First-principles data

Task: estimate the r2SCAN+rVV10 result for ReSeBr$_{3}$ (C2/m, #12).
Answer: cell volume per atom 25.5 Å³ per atom

Task: estimate the r2SCAN+rVV10 result for LiInSiTe4 (I-4).
Answer: formation enthalpy -0.46 eV per atom